{"formula": "Al(C2H5)2Cl adsorbed on Al-terminated γ-TiAl(110)", "xc": "detailed balance with unit sticking on rev-vdW-DF2", "remark": "this method missed its lab check on binding energies; some starts fell apart, so it may be short-lived", "log10 of the desorption rate constant in s⁻¹ at 200 °C": 2.7}
{"formula": "MeCpH adsorbed on Si-terminated HfSi(210) (axes b < c < a)", "case": "MeCpH: 1-methylcyclopentadiene", "xc": "detailed balance with unit sticking on rev-vdW-DF2", "remark": "this method missed its lab check on binding energies", "log10 of the desorption rate constant in s⁻¹ at 200 °C": 5.5, "log10 of the desorption rate constant in s⁻¹ at 300 °C": 7.7, "log10 of the desorption rate constant in s⁻¹ at 400 °C": 9.2}
{"formula": "surface-bound CH3OH on aluminum-terminated Ni2Al3(10-11)", "xc": "detailed balance with unit sticking on RPBE//rev-vdW-DF2", "remark": "the same calculation in rev-vdW-DF2 missed its lab check on binding energies", "log10 of the desorption rate constant in s⁻¹ at 200 °C": 11.8, "log10 of the desorption rate constant in s⁻¹ at 300 °C": 12.5, "log10 of the desorption rate constant in s⁻¹ at 400 °C": 12.9}
{"formula": "Hacac adsorbed on Al/Ru-terminated RuAl(110)", "case": "Hacac: acetylacetone (enol)", "xc": "detailed balance with unit sticking on rev-vdW-DF2", "remark": "this method missed its lab check on binding energies", "log10 of the desorption rate constant in s⁻¹ at 200 °C": 1.0, "log10 of the desorption rate constant in s⁻¹ at 300 °C": 4.2, "log10 of the desorption rate constant in s⁻¹ at 400 °C": 6.4}
{"formula": "SiCl3CH3 on Co/Si-terminated CoSi2(110)", "xc": "detailed balance with unit sticking on rev-vdW-DF2", "remark": "this method missed its lab check on binding energies", "log10 of the desorption rate constant in s⁻¹ at 200 °C": 11.7, "log10 of the desorption rate constant in s⁻¹ at 300 °C": 12.4, "log10 of the desorption rate constant in s⁻¹ at 400 °C": 12.8}
{"formula": "CH3OH on Si/Ti-terminated Ti5Si3(0001)", "xc": "detailed balance with unit sticking on r2SCAN+rVV10//rev-vdW-DF2", "remark": "the same calculation in rev-vdW-DF2 missed its lab check on binding energies; run without spin, with rev-vdW-DF2's change with spin added; the program warned about an electronic state", "log10 of the desorption rate constant in s⁻¹ at 200 °C": 4.2, "log10 of the desorption rate constant in s⁻¹ at 300 °C": 6.2, "log10 of the desorption rate constant in s⁻¹ at 400 °C": 7.6}
{"formula": "CH3NH2 on Al/Cu-terminated η2-CuAl(001) (axis setting b < c < a)", "xc": "detailed balance with unit sticking on RPBE//rev-vdW-DF2", "remark": "the same calculation in rev-vdW-DF2 missed its lab check on binding energies", "log10 of the desorption rate constant in s⁻¹ at 200 °C": 9.0, "log10 of the desorption rate constant in s⁻¹ at 300 °C": 10.3, "log10 of the desorption rate constant in s⁻¹ at 400 °C": 11.1}
{"formula": "Al(Me-amd)I2 adsorbed on Al-terminated θ-CuAl2(001)", "case": "Me-amd: N,N'-dimethylacetamidinate", "xc": "detailed balance with unit sticking on r2SCAN+rVV10//rev-vdW-DF2", "remark": "the same calculation in rev-vdW-DF2 missed its lab check on binding energies", "log10 of the desorption rate constant in s⁻¹ at 200 °C": -2.6, "log10 of the desorption rate constant in s⁻¹ at 300 °C": 1.6}
{"formula": "SiI2 adsorbed on Mo/Si-terminated tetragonal MoSi2(110)", "xc": "detailed balance with unit sticking on rev-vdW-DF2", "remark": "this method missed its lab check on binding energies; some starts fell apart, so it may be short-lived", "log10 of the desorption rate constant in s⁻¹ at 200 °C": -18.0, "log10 of the desorption rate constant in s⁻¹ at 300 °C": -11.9, "log10 of the desorption rate constant in s⁻¹ at 400 °C": -7.7}
{"formula": "Si2Cl6 adsorbed on the (010) surface of ScSi with mixed Sc/Si termination (lattice parameters c < a < b)", "xc": "detailed balance with unit sticking on optB88-vdW//rev-vdW-DF2", "remark": "the same calculation in rev-vdW-DF2 missed its lab check on binding energies; some starts fell apart, so it may be short-lived", "log10 of the desorption rate constant in s⁻¹ at 200 °C": -25.4, "log10 of the desorption rate constant in s⁻¹ at 300 °C": -18.1, "log10 of the desorption rate constant in s⁻¹ at 400 °C": -13.0}
{"formula": "ZrCl4* on Al-terminated D0₂₃ (tI16) ZrAl3(110)", "xc": "detailed balance with unit sticking on r2SCAN+rVV10//rev-vdW-DF2", "remark": "the same calculation in rev-vdW-DF2 missed its lab check on binding energies", "log10 of the desorption rate constant in s⁻¹ at 200 °C": -9.4, "log10 of the desorption rate constant in s⁻¹ at 300 °C": -4.8, "log10 of the desorption rate constant in s⁻¹ at 400 °C": -1.6}
{"formula": "CH2CO adsorbate on Rh(100)", "xc": "detailed balance with unit sticking on rev-vdW-DF2", "remark": "this method missed its lab check on binding energies", "log10 of the desorption rate constant in s⁻¹ at 200 °C": -5.3, "log10 of the desorption rate constant in s⁻¹ at 300 °C": -1.2, "log10 of the desorption rate constant in s⁻¹ at 400 °C": 1.6}
{"formula": "AlI adsorbed on Al-terminated NiAl(100)", "xc": "detailed balance with unit sticking on rev-vdW-DF2", "remark": "this method missed its lab check on binding energies", "log10 of the desorption rate constant in s⁻¹ at 200 °C": -12.3, "log10 of the desorption rate constant in s⁻¹ at 300 °C": -7.3, "log10 of the desorption rate constant in s⁻¹ at 400 °C": -3.9}
{"formula": "SiBr3N(CH3)2 on ZrSi2(021) (axes c < a < b), Si termination", "xc": "detailed balance with unit sticking on optB88-vdW//rev-vdW-DF2", "remark": "the same calculation in rev-vdW-DF2 missed its lab check on binding energies", "log10 of the desorption rate constant in s⁻¹ at 200 °C": 9.2, "log10 of the desorption rate constant in s⁻¹ at 300 °C": 10.7, "log10 of the desorption rate constant in s⁻¹ at 400 °C": 11.7}
{"formula": "surface-bound SiBr3I on silicon-terminated Mo5Si3(110)", "xc": "detailed balance with unit sticking on rev-vdW-DF2", "remark": "this method missed its lab check on binding energies", "log10 of the desorption rate constant in s⁻¹ at 200 °C": 9.3, "log10 of the desorption rate constant in s⁻¹ at 300 °C": 10.6, "log10 of the desorption rate constant in s⁻¹ at 400 °C": 11.5}
{"formula": "Cu(P(CH3)3)Cp adsorbed on Cu(111)", "xc": "detailed balance with unit sticking on rev-vdW-DF2", "remark": "this method missed its lab check on binding energies", "log10 of the desorption rate constant in s⁻¹ at 200 °C": -0.7, "log10 of the desorption rate constant in s⁻¹ at 300 °C": 2.4, "log10 of the desorption rate constant in s⁻¹ at 400 °C": 4.5}
{"formula": "MoH2Cp2 adsorbed on Mo(110)", "xc": "detailed balance with unit sticking on optB88-vdW//rev-vdW-DF2", "remark": "the same calculation in rev-vdW-DF2 missed its lab check on binding energies; an adsorbate's ring lies on the surface, and has nearly left its metal; some starts fell apart, so it may be short-lived", "log10 of the desorption rate constant in s⁻¹ at 200 °C": -30.4, "log10 of the desorption rate constant in s⁻¹ at 300 °C": -22.0, "log10 of the desorption rate constant in s⁻¹ at 400 °C": -16.2}